Simulation summary

VAlAsO6 (space group No. 102)
functional: r²SCAN+U shifted to the HSE06 gap
direct absorption onset at α = 1 μm⁻¹: 3.44 eV
calculated energy difference ΔE (absorption onset minus band gap): 0.42 eV
direct absorption onset at α = 10 μm⁻¹: 4.20 eV
linear absorption coefficient (direct transitions, 589 nm): 0.00 per μm
maximum theoretical PV efficiency for a 0.5-micrometer-thick absorber (direct absorption only): 0.8 %

Tc2MgO8 (space group No. 164)
functional: r²SCAN+rVV10 shifted to the HSE06 gap
direct absorption onset at α = 1 μm⁻¹: 4.72 eV
calculated energy difference ΔE (absorption onset minus band gap): 0.07 eV
direct absorption onset at α = 10 μm⁻¹: 4.76 eV
linear absorption coefficient (direct transitions, 589 nm): 0.00 per μm
maximum theoretical PV efficiency for a 0.5-micrometer-thick absorber (direct absorption only): 0.0 %